Computed values

* hydroxylated rutile SnO2(110) with 4.7 terminal OH and 4.7 bridging OH per nm², reaction O-H* + ZnCl2 → O-ZnCl* + HCl (first ligand exchange), slab model with a 1.29 nm² lateral cell: HSE06-D3(BJ)//r2SCAN+rVV10 (remark: r2SCAN+rVV10 missed its lab check on barriers; a higher saddle may lie on the way; sensitive to the slab's thickness) activation energy from the adsorbed state 1.24 eV, E_TS − E(separated reactants) -0.46 eV, reverse reaction barrier relative to the adsorbed product state 0.22 eV, overall energy barrier including desorption (largest rise from any state to a later one) 1.53 eV